[DFT (r2SCAN)] diffusion of N along the Σ11 (113)[1-10] symmetric tilt GB in fcc Ir (remark: this method missed its lab check): segregation energy referenced to the solute's lowest-energy site in bulk Ir (negative values favor segregation) = -0.50 eV